Calculations on the gas-phase dissociation InMe(dmp)⁺ → In(dmp) + CH3⁺ (dmp: 3-dimethylaminopropyl) with ωB97M-V//ωB97X-D3(BJ) (remark: not checked against measurements) yield a dissociation energy at 0 K of 6.14 eV.